Relaxed structures from a DFT study of a C vacancy near the interface of SiO2 on 4H-SiC(1-100)

They can include metastable forms and reference structures, such as a clean host or a free molecule. Learned potentials proposed many of the starting structures, and made any amorphous part.

A periodic cell (C79H4O69Si112, charge +3, net moment 1 μB), relaxed in r2SCAN:
264
Lattice="12.3112 0 0 0 10.0772 0 -0.1149 0.7693 25.09" pbc="T T T"
Si 7.628 5.135 0.15
C 7.813 7.047 0.141
C 4.635 7.189 0.142
Si 4.538 5.273 0.153
C 1.497 7.184 0.226
H 3.05 10.033 0.162
Si 10.751 5.109 0.315
Si 1.494 5.292 0.293
C 10.739 7.01 0.318
C 6.087 4.579 1.045
Si -0.004 2.654 1.143
Si 6.105 2.691 1.126
Si 3.039 2.787 1.104
C 9.16 4.537 1.117
Si 3.069 7.769 1.121
Si 6.162 7.789 1.071
C 6.186 9.659 1.15
Si 9.192 2.691 1.216
C -0.003 4.543 1.161
C 3.046 4.681 1.177
Si 9.221 7.8 1.217
Si 12.302 7.783 1.176
C 3.057 9.635 1.187
C 12.243 9.648 1.179
C 9.207 9.664 1.166
Si 1.512 0.202 2.028
Si 4.602 0.21 2.013
C 1.539 2.094 2.023
C 4.563 2.106 1.999
Si 7.673 0.2 2.084
Si 10.739 0.199 2.086
C 7.644 2.089 2.065
C 10.754 2.088 2.066
Si 6.118 5.219 2.862
Si 9.188 5.213 2.896
Si 12.29 5.207 2.929
Si 3.058 5.256 2.933
C 3.064 7.144 2.912
C 6.162 7.12 2.852
C 9.214 7.114 2.934
C 12.288 7.108 2.927
Si 1.525 2.71 3.803
Si 4.58 2.714 3.789
Si 7.658 2.708 3.822
Si 10.751 2.708 3.824
C 1.516 4.602 3.831
C 4.596 4.606 3.802
C 7.657 4.599 3.795
C 10.734 4.597 3.805
Si 7.668 7.747 3.81
Si 10.759 7.745 3.824
Si 1.524 7.757 3.809
Si 4.608 7.761 3.78
C 1.509 9.641 3.813
C 4.606 9.647 3.799
C 7.679 9.63 3.843
C 10.745 9.628 3.846
Si -0.02 0.19 4.711
Si 3.057 0.191 4.691
Si 6.131 0.194 4.704
Si 9.212 0.188 4.725
C -0.022 2.087 4.706
C 3.052 2.087 4.696
C 6.122 2.087 4.691
C 9.21 2.084 4.716
Si 1.528 5.237 5.595
Si 4.597 5.234 5.575
Si 7.651 5.236 5.569
Si 10.743 5.235 5.569
C 1.515 7.127 5.601
C 4.605 7.13 5.571
C 7.677 7.123 5.588
C 10.751 7.121 5.6
Si -0.016 2.7 6.471
Si 3.053 2.708 6.465
Si 6.126 2.706 6.457
Si 9.202 2.7 6.482
C 3.056 4.601 6.493
C 6.13 4.597 6.468
C 9.22 4.592 6.473
C 12.266 4.592 6.481
Si -0.027 7.751 6.482
Si 3.066 7.752 6.477
Si 6.137 7.755 6.472
Si 9.216 7.753 6.473
C -0.025 9.636 6.497
C 3.053 9.637 6.476
C 6.138 9.639 6.48
C 9.219 9.637 6.505
C 4.593 2.084 7.33
C 1.503 2.084 7.36
C 7.671 2.085 7.359
C 10.757 2.1 7.392
Si 10.757 10.25 7.393
Si 1.518 10.265 7.374
Si 4.594 10.265 7.356
Si 7.672 10.267 7.373
Si 6.121 5.236 8.232
Si 0.036 5.258 8.209
Si 9.131 5.267 8.195
C 6.151 7.123 8.246
Si 3.068 5.235 8.273
C 3.063 7.124 8.27
C 9.222 7.12 8.272
C 12.27 7.116 8.291
Si 1.503 2.694 9.127
Si 4.597 2.705 9.085
Si 7.658 2.705 9.126
C 7.681 4.595 9.118
C 4.6 9.622 9.125
C 7.688 9.643 9.15
Si 10.763 2.577 9.184
C 1.472 4.587 9.162
C 4.613 4.597 9.173
Si 4.625 7.741 9.152
Si 10.735 7.747 9.192
Si 1.529 7.751 9.168
Si 7.667 7.757 9.168
C 1.503 9.637 9.158
C 10.76 9.636 9.184
C 3.055 2.054 9.923
C 6.115 2.076 9.967
C 9.203 2.111 10.041
Si 3.068 10.232 10.023
Si 6.127 10.268 10.009
C -0.009 2.12 10.12
Si -0.015 10.259 10.099
Si 9.216 10.268 10.063
Si 7.641 5.249 10.874
Si 1.494 5.252 10.933
C 1.523 7.135 10.939
C 4.667 7.119 10.932
C 7.682 7.141 10.942
Si 4.647 5.227 10.993
C 10.715 7.16 11.011
Si 10.714 5.34 11.273
Si 3.041 2.704 11.629
Si 6.064 2.678 11.729
Si 9.211 2.684 11.84
C 3.032 4.595 11.75
C 9.103 4.561 11.826
Si 3.122 7.708 11.792
Si 0 7.786 11.832
Si 6.168 7.808 11.849
C 3.076 9.576 11.802
C 6.138 9.679 11.771
C 9.222 9.71 11.847
C 6.205 4.553 11.865
C -0.036 4.651 11.946
Si 9.15 7.841 11.897
C -0.017 9.641 11.891
Si -0.013 2.748 11.965
C 4.515 2.093 12.602
C 7.599 2.118 12.649
C 1.616 2.055 12.665
C 10.738 2.091 12.743
Si 1.579 10.225 12.717
Si 4.593 10.28 12.673
Si 7.638 10.329 12.699
Si 10.763 10.292 12.824
O 8.671 4.943 13.184
O 3.288 6.932 13.237
O -0.061 7.118 13.324
Si 3.008 5.34 13.47
O 6.383 7.485 13.464
O 8.969 7.561 13.512
Si 7.12 4.449 13.563
Si 0.096 5.535 13.681
H 10.674 2.475 13.773
O 7.289 2.832 13.895
O 2.123 2.535 13.956
H 4.628 9.817 14.074
Si 3.772 2.771 14.153
O 1.577 5.246 14.208
O 1.722 9.702 14.232
O 7.607 9.709 14.201
O 4.022 4.4 14.321
Si 7.646 8.078 14.364
O 10.818 9.809 14.372
O 11.366 5.092 14.807
O 6.622 5.126 14.893
O 4.206 2.068 15.505
Si 1.753 8.987 15.691
O 2.784 7.729 15.751
O 7.639 7.786 15.943
Si 11.178 9.393 15.916
O 0.225 8.5 15.957
O 11.01 3.085 16.441
Si 11.316 4.673 16.387
Si 6.09 5.159 16.428
O 5.056 6.404 16.479
O 9.939 8.65 16.596
O 11.506 0.605 16.805
O 2.263 10.093 16.765
Si 4.187 2.829 16.945
Si 3.968 7.52 16.861
O 5.478 3.772 16.982
O 2.943 3.856 17.074
O 0.44 4.929 17.121
O 10.103 5.449 17.087
O 4.602 9.021 17.12
O 7.408 5.268 17.299
Si 8.496 8.334 17.256
Si 11.689 2.029 17.47
O 0.928 2.421 17.703
Si 1.524 3.925 17.827
Si 3.565 10.144 17.75
O 7.759 9.626 17.949
O 4.148 1.567 17.959
Si 8.792 5.526 18.036
O 3.223 7.095 18.24
O 8.674 7.136 18.367
O 11.022 2.149 18.929
O 8.903 4.357 19.17
O 3.153 9.586 19.216
O 1.793 4.34 19.362
Si 8.014 10.197 19.479
Si 3.313 8.008 19.579
O 9.591 9.781 19.591
O 7.887 1.772 19.766
O 4.8 7.774 20.164
Si 8.56 3.22 20.309
O 11.69 8.139 20.334
Si 11.279 2.155 20.529
O 2.084 7.593 20.52
O 7.024 9.302 20.464
Si 10.682 9.371 20.701
Si 1.198 4.33 20.861
O 0.198 3.071 21.022
Si 6.113 8.06 21.046
O 11.543 10.707 21.031
O 9.897 2.763 21.112
O 0.376 5.722 21.081
Si 0.597 7.327 21.074
O 6.938 6.665 21.221
O 7.765 4.142 21.43
O 2.441 4.136 21.926
O 9.684 8.973 21.92
Si 7.781 5.61 22.123
O 9.231 6.392 22.339
O 5.539 8.336 22.538
O 0.571 7.898 22.59
Si 9.366 7.865 22.993
O 2.948 8.933 23.101
Si 2.751 4.5 23.462
Si 1.413 8.79 23.616
Si 4.49 8.925 23.585
O 4.102 5.414 23.743
O 7.302 5.452 23.688
O 0.792 10.309 23.681
O 4.961 10.494 23.736
O 7.653 0.89 23.847
O 10.506 0.868 23.877
O 1.47 5.419 23.894
O 8.026 8.252 23.913
H 10.7 5.469 23.994
O 10.586 8.15 24.061
Si 11.998 1.048 24.537
Si 6.175 1.12 24.53
Si 9.08 1.213 24.569
O 2.867 3.262 24.557
O 5.972 2.728 24.741
O -0.087 2.665 24.756
O 9.086 2.83 24.805

A periodic cell (C79H4O69Si112, charge +4), relaxed in r2SCAN:
264
Lattice="12.3112 0 0 0 10.0772 0 -0.1149 0.7693 25.09" pbc="T T T"
Si 7.632 5.103 0.123
Si 4.538 5.267 0.145
C 7.889 7.014 0.08
C 4.65 7.187 0.136
C 1.487 7.181 0.219
H 3.05 10.036 0.158
Si 10.745 5.076 0.296
Si 1.494 5.288 0.285
C 10.716 6.979 0.276
C 6.092 4.581 1.038
Si -0.005 2.651 1.139
Si 6.105 2.689 1.125
Si 3.038 2.788 1.097
C 9.16 4.528 1.116
Si 3.062 7.773 1.128
Si 6.128 7.809 1.113
C 6.191 9.662 1.149
Si 9.189 2.68 1.218
C -0.004 4.544 1.155
C 3.048 4.683 1.175
Si -0.005 7.795 1.188
Si 9.213 7.834 1.244
C 3.057 9.636 1.182
C 9.208 9.675 1.165
C 12.238 9.65 1.174
Si 1.511 0.206 2.031
Si 4.595 0.217 2.02
C 1.539 2.096 2.019
C 4.562 2.109 1.997
Si 7.67 0.207 2.095
Si 10.742 0.206 2.094
C 7.642 2.09 2.068
C 10.755 2.09 2.066
Si 6.118 5.217 2.863
Si 9.186 5.21 2.895
Si 12.286 5.206 2.927
Si 3.056 5.256 2.933
C 3.062 7.146 2.91
C 6.163 7.121 2.86
C 9.212 7.114 2.927
C 12.28 7.108 2.923
Si 1.523 2.713 3.805
Si 4.579 2.716 3.792
Si 7.657 2.711 3.828
Si 10.749 2.71 3.828
C 1.514 4.605 3.827
C 4.596 4.609 3.799
C 7.656 4.603 3.793
C 10.732 4.6 3.802
Si 1.521 7.76 3.817
Si 4.598 7.767 3.794
Si 7.665 7.754 3.827
Si 10.759 7.751 3.837
C 1.507 9.643 3.811
C 4.606 9.65 3.799
C 7.68 9.632 3.845
C 10.743 9.631 3.847
Si -0.021 0.193 4.719
Si 3.054 0.196 4.699
Si 6.129 0.199 4.713
Si 9.212 0.192 4.736
C -0.022 2.089 4.705
C 3.051 2.09 4.695
C 6.12 2.09 4.692
C 9.209 2.087 4.717
Si 1.524 5.238 5.598
Si 4.596 5.235 5.581
Si 7.652 5.236 5.576
Si 10.741 5.236 5.574
C 1.512 7.128 5.599
C 4.604 7.132 5.573
C 7.677 7.125 5.591
C 10.748 7.122 5.601
Si -0.017 2.703 6.476
Si 3.051 2.711 6.471
Si 6.126 2.71 6.464
Si 9.202 2.703 6.489
C 3.054 4.604 6.491
C 6.13 4.6 6.468
C 9.218 4.595 6.473
C 12.265 4.595 6.479
Si -0.029 7.753 6.49
Si 3.062 7.755 6.484
Si 6.135 7.758 6.48
Si 9.216 7.755 6.484
C -0.026 9.637 6.498
C 3.051 9.639 6.476
C 6.137 9.641 6.482
C 9.218 9.639 6.507
C 4.592 2.086 7.331
C 1.502 2.087 7.361
C 7.67 2.088 7.361
C 10.756 2.101 7.392
Si 1.516 10.268 7.381
Si 4.592 10.269 7.363
Si 7.671 10.271 7.381
Si 10.756 10.253 7.401
Si 6.122 5.239 8.238
Si 0.023 5.256 8.216
Si 9.142 5.265 8.204
C 6.15 7.126 8.247
Si 3.064 5.238 8.277
C 3.061 7.126 8.269
C 9.222 7.122 8.275
C 12.267 7.117 8.292
Si 1.502 2.698 9.133
Si 4.596 2.708 9.091
Si 7.657 2.709 9.133
C 7.684 4.598 9.121
C 4.598 9.625 9.126
Si 10.763 2.579 9.187
C 1.468 4.59 9.163
C 4.612 4.6 9.172
Si 4.623 7.743 9.156
Si 1.526 7.754 9.172
Si 7.667 7.76 9.173
Si 10.734 7.75 9.199
C 1.501 9.639 9.159
C 7.688 9.646 9.152
C 10.759 9.639 9.187
C 3.053 2.057 9.925
C 6.114 2.079 9.969
C 9.203 2.116 10.044
Si 3.067 10.235 10.028
Si 6.126 10.271 10.014
C -0.01 2.124 10.123
Si -0.015 10.263 10.105
Si 9.215 10.272 10.069
Si 1.493 5.256 10.938
Si 7.641 5.252 10.88
C 1.522 7.138 10.94
C 4.665 7.121 10.932
C 7.681 7.144 10.943
Si 4.646 5.23 10.997
C 10.715 7.165 11.015
Si 10.714 5.353 11.305
Si 3.04 2.707 11.634
Si 6.062 2.68 11.734
Si 9.211 2.687 11.848
C 3.031 4.598 11.752
C 9.101 4.565 11.836
Si 3.122 7.711 11.796
Si 0.002 7.791 11.837
C 3.075 9.579 11.804
C 6.137 9.681 11.774
C 6.203 4.556 11.867
C -0.035 4.654 11.949
Si 6.166 7.81 11.851
Si 9.147 7.847 11.9
C -0.017 9.645 11.893
C 9.221 9.715 11.85
Si -0.014 2.751 11.972
C 4.514 2.094 12.603
C 1.615 2.057 12.67
C 7.597 2.119 12.653
C 10.738 2.094 12.748
Si 1.579 10.227 12.724
Si 4.592 10.282 12.678
Si 7.636 10.331 12.705
Si 10.762 10.295 12.829
O 8.665 4.945 13.192
O 3.289 6.934 13.239
O -0.057 7.122 13.327
Si 3.011 5.343 13.475
O 6.381 7.482 13.463
O 8.967 7.561 13.511
Si 7.114 4.45 13.569
Si 0.101 5.54 13.688
H 10.675 2.477 13.778
O 7.282 2.833 13.898
O 2.124 2.538 13.958
H 4.628 9.817 14.077
Si 3.773 2.772 14.158
O 1.58 5.249 14.213
O 1.724 9.701 14.235
O 7.604 9.705 14.204
O 4.024 4.401 14.322
Si 7.643 8.075 14.364
O 10.818 9.81 14.375
O 11.363 5.094 14.804
O 6.615 5.128 14.897
O 4.209 2.065 15.507
Si 1.752 8.985 15.695
O 2.783 7.726 15.758
O 7.636 7.775 15.941
Si 11.178 9.389 15.918
O 0.224 8.498 15.958
O 11.011 3.081 16.431
Si 11.316 4.67 16.382
Si 6.087 5.156 16.434
O 5.055 6.403 16.49
O 9.938 8.641 16.592
O 11.498 0.598 16.815
O 2.26 10.092 16.77
Si 4.188 2.826 16.948
Si 3.967 7.519 16.867
O 5.478 3.769 16.989
O 2.943 3.853 17.07
O 0.44 4.928 17.115
O 10.104 5.446 17.084
O 4.6 9.019 17.131
Si 8.496 8.323 17.25
O 7.409 5.262 17.301
Si 11.687 2.028 17.463
O 0.925 2.419 17.704
Si 1.523 3.923 17.818
Si 3.562 10.145 17.753
O 7.755 9.615 17.941
O 4.146 1.566 17.963
Si 8.794 5.523 18.031
O 3.223 7.094 18.25
O 8.675 7.132 18.369
O 11.015 2.16 18.923
O 8.909 4.356 19.171
O 3.15 9.588 19.223
O 1.789 4.343 19.355
Si 8.018 10.192 19.46
Si 3.315 8.013 19.581
O 9.598 9.782 19.573
O 7.888 1.763 19.748
O 4.8 7.781 20.179
Si 8.562 3.206 20.288
O 11.71 8.142 20.31
Si 11.278 2.161 20.519
O 2.101 7.596 20.544
O 7.043 9.297 20.466
Si 10.705 9.377 20.662
Si 1.196 4.33 20.85
O 0.191 3.077 21.024
Si 6.123 8.063 21.037
O 11.553 10.71 21.017
O 9.89 2.752 21.11
O 0.379 5.725 21.084
Si 0.605 7.327 21.064
O 6.946 6.664 21.219
O 7.748 4.116 21.413
O 2.441 4.134 21.918
O 9.718 8.957 21.894
Si 7.772 5.581 22.093
O 9.238 6.354 22.314
O 5.572 8.34 22.547
O 0.551 7.905 22.587
Si 9.388 7.83 22.925
O 2.955 8.916 23.103
Si 2.751 4.498 23.448
Si 1.414 8.79 23.601
Si 4.501 8.925 23.572
O 4.102 5.416 23.737
O 7.306 5.43 23.666
O 0.799 10.31 23.682
O 4.955 10.497 23.737
O 7.653 0.874 23.847
O 10.507 0.857 23.874
O 1.472 5.421 23.887
O 8.073 8.24 23.909
H 10.694 5.437 23.975
O 10.556 8.141 24.063
Si 6.174 1.121 24.522
Si 12.001 1.051 24.527
Si 9.08 1.215 24.558
O 2.868 3.264 24.552
O 5.979 2.727 24.739
O -0.091 2.666 24.752
O 9.083 2.829 24.802

A periodic cell (C79H4O69Si112, net moment 2 μB), relaxed in r2SCAN:
264
Lattice="12.3112 0 0 0 10.0772 0 -0.1149 0.7693 25.09" pbc="T T T"
Si 7.626 5.167 0.179
Si 4.534 5.278 0.167
C 7.764 7.072 0.201
C 1.497 7.181 0.236
C 4.61 7.192 0.15
H 3.042 10.028 0.173
Si 10.757 5.143 0.34
Si 1.487 5.291 0.308
C 10.747 7.035 0.366
C 6.078 4.577 1.046
Si 6.102 2.693 1.133
Si 3.035 2.782 1.119
C 9.158 4.541 1.115
Si 3.062 7.762 1.129
Si 6.167 7.774 1.05
Si 12.303 2.649 1.151
Si 9.191 2.697 1.216
C -0.003 4.535 1.166
C 3.042 4.676 1.181
Si 9.218 7.759 1.192
Si 12.287 7.759 1.179
C 3.05 9.63 1.197
C 12.242 9.637 1.188
C 6.173 9.657 1.155
C 9.198 9.654 1.173
Si 1.505 0.192 2.039
Si 4.6 0.204 2.02
C 1.536 2.085 2.025
C 4.559 2.103 2.003
Si 7.671 0.192 2.083
Si 10.73 0.185 2.089
C 7.64 2.088 2.061
C 10.75 2.079 2.062
C 6.151 7.119 2.849
Si 3.05 5.249 2.946
Si 6.111 5.219 2.867
Si 9.183 5.212 2.902
Si 12.289 5.199 2.939
C 3.058 7.137 2.919
C 9.211 7.109 2.942
C 12.291 7.1 2.938
Si 1.521 2.703 3.81
Si 4.578 2.711 3.798
Si 7.657 2.71 3.821
Si 10.75 2.701 3.824
C 1.515 4.593 3.837
C 4.59 4.602 3.807
C 7.643 4.597 3.786
C 10.731 4.588 3.796
Si 1.516 7.743 3.825
Si 7.667 7.74 3.804
Si 10.751 7.731 3.83
Si 4.607 7.754 3.783
C 1.507 9.63 3.82
C 4.602 9.643 3.804
C 7.674 9.628 3.841
C 10.741 9.619 3.847
Si 3.053 0.183 4.698
Si 6.131 0.192 4.706
Si 9.21 0.188 4.726
Si 12.286 0.172 4.72
C -0.021 2.068 4.697
C 3.05 2.079 4.699
C 6.121 2.086 4.69
C 9.207 2.084 4.708
Si 1.505 5.222 5.615
Si 4.59 5.23 5.588
Si 7.654 5.233 5.567
Si 10.734 5.22 5.572
C 1.509 7.114 5.612
C 4.6 7.127 5.574
C 7.668 7.125 5.582
C 10.743 7.111 5.602
C 9.196 4.601 6.443
Si -0.026 2.693 6.465
Si 3.047 2.702 6.473
Si 6.133 2.712 6.46
Si 9.218 2.713 6.483
C 3.049 4.593 6.498
C 6.127 4.601 6.469
C 12.259 4.575 6.465
Si 3.057 7.741 6.484
Si 12.27 7.714 6.514
Si 6.137 7.754 6.472
Si 9.207 7.761 6.477
C -0.028 9.613 6.503
C 3.052 9.63 6.48
C 6.139 9.641 6.48
C 9.218 9.644 6.497
C 4.597 2.082 7.327
C 1.501 2.073 7.361
C 7.678 2.096 7.354
C 10.763 2.087 7.38
Si 1.509 10.252 7.378
Si 4.595 10.264 7.355
Si 7.68 10.28 7.37
Si 10.758 10.265 7.397
Si 6.144 5.242 8.239
Si 9.238 5.295 8.2
C 6.149 7.133 8.246
Si 12.148 5.103 8.276
Si 3.039 5.224 8.283
C 3.057 7.115 8.273
C 12.238 7.056 8.308
C 9.2 7.171 8.259
Si 1.509 2.693 9.136
Si 4.612 2.712 9.081
Si 7.702 2.739 9.12
C 7.709 4.623 9.109
Si 4.622 7.738 9.144
C 4.607 9.622 9.123
Si 10.876 2.769 9.158
C 1.458 4.578 9.162
C 4.615 4.602 9.167
Si 1.498 7.713 9.159
Si 10.727 7.748 9.195
Si 7.676 7.78 9.155
C 1.504 9.611 9.156
C 10.77 9.645 9.181
C 7.699 9.671 9.15
C 3.075 2.046 9.918
C 6.139 2.091 9.956
C 9.263 2.169 10.016
Si 3.067 10.222 10.01
Si 6.141 10.284 9.995
Si 9.248 10.323 10.043
C 0.034 2.085 10.138
Si -0.008 10.265 10.095
Si 1.48 5.234 10.928
Si 7.675 5.259 10.867
C 1.521 7.124 10.944
C 4.67 7.12 10.931
C 7.691 7.158 10.938
Si 4.653 5.227 10.982
C 10.716 7.17 11.018
Si 10.705 5.283 11.168
Si 3.049 2.703 11.617
Si 6.082 2.69 11.71
C 3.038 4.592 11.749
Si 9.233 2.725 11.818
Si 3.117 7.7 11.78
Si -0.017 7.773 11.83
Si 6.179 7.814 11.832
C 3.082 9.571 11.798
C 6.146 9.687 11.762
C 9.23 9.73 11.834
C 6.212 4.564 11.857
C 9.112 4.599 11.875
Si 9.178 7.85 11.878
C -0.011 9.632 11.896
Si 0.006 2.759 11.95
C -0.018 4.654 11.98
C 4.532 2.096 12.592
C 7.614 2.131 12.631
C 1.63 2.052 12.665
C 10.752 2.101 12.734
Si 1.579 10.226 12.697
Si 4.601 10.283 12.654
Si 7.654 10.347 12.675
Si 10.771 10.307 12.801
O 8.65 4.97 13.235
O 3.293 6.929 13.236
O -0.047 7.115 13.334
Si 3.003 5.338 13.461
O 6.388 7.502 13.462
O 8.98 7.593 13.508
Si 7.113 4.452 13.55
Si 0.112 5.521 13.655
H 10.69 2.489 13.761
O 7.286 2.834 13.888
O 2.145 2.519 13.965
Si 3.789 2.774 14.133
H 4.634 9.826 14.059
O 1.591 5.26 14.238
O 1.726 9.719 14.228
O 7.61 9.735 14.19
O 4.022 4.402 14.326
Si 7.656 8.105 14.338
O 10.819 9.832 14.37
O 11.392 5.109 14.824
O 6.586 5.112 14.889
O 4.233 2.085 15.502
O 2.79 7.748 15.749
Si 1.755 9.003 15.673
O 7.645 7.819 15.93
Si 11.181 9.413 15.899
O 0.23 8.522 15.968
Si 11.329 4.694 16.386
Si 6.09 5.165 16.419
O 11.012 3.107 16.463
O 5.068 6.422 16.493
O 9.949 8.674 16.607
O 11.507 0.622 16.803
O 2.267 10.104 16.761
Si 4.19 2.843 16.934
Si 3.974 7.538 16.85
O 5.471 3.796 17.018
O 2.938 3.86 17.072
O 10.119 5.469 17.102
O 4.61 9.037 17.117
O 0.442 4.94 17.156
Si 8.498 8.356 17.243
O 7.42 5.274 17.278
Si 11.688 2.04 17.476
O 0.927 2.428 17.724
Si 3.568 10.158 17.74
Si 1.528 3.931 17.839
O 4.148 1.582 17.954
Si 8.794 5.543 18.029
O 7.768 9.646 17.957
O 3.226 7.113 18.229
O 8.664 7.153 18.355
O 11.019 2.147 18.936
O 8.895 4.372 19.166
O 3.162 9.601 19.21
O 1.821 4.335 19.374
Si 8.017 10.208 19.495
Si 3.321 8.021 19.571
O 9.591 9.792 19.611
O 7.891 1.79 19.783
O 4.811 7.783 20.143
Si 8.56 3.249 20.324
O 11.69 8.154 20.349
Si 11.278 2.161 20.536
O 2.083 7.603 20.493
O 7.012 9.318 20.468
Si 10.669 9.375 20.738
Si 1.209 4.337 20.87
O 0.204 3.078 21.01
O 11.536 10.717 21.043
O 9.904 2.791 21.112
O 0.385 5.73 21.06
Si 0.603 7.338 21.077
Si 6.108 8.069 21.061
O 6.931 6.675 21.226
O 7.776 4.177 21.44
O 2.442 4.141 21.938
O 9.668 8.982 21.937
Si 7.795 5.649 22.155
O 9.236 6.429 22.344
O 5.492 8.338 22.526
O 0.607 7.892 22.583
Si 9.371 7.896 23.062
O 2.936 8.958 23.107
Si 2.748 4.506 23.484
Si 1.407 8.788 23.643
Si 4.474 8.926 23.61
O 4.098 5.419 23.746
O 7.303 5.475 23.705
O 0.774 10.304 23.68
O 4.964 10.493 23.735
O 7.647 0.899 23.853
O 10.498 0.87 23.884
O 1.463 5.421 23.898
O 7.994 8.245 23.898
H 10.702 5.496 24.02
O 10.648 8.131 24.04
Si 6.171 1.117 24.55
Si 11.987 1.037 24.559
Si 9.072 1.205 24.593
O 2.865 3.26 24.561
O 5.96 2.727 24.742
O -0.086 2.656 24.76
O 9.082 2.827 24.805
